{"compound": "Sr4MgZnN4", "space_group": "Cmmm", "system": "(100) surface, 5.4 Å film", "method": "HSE06@PBE", "ionization potential [eV]": 3.71}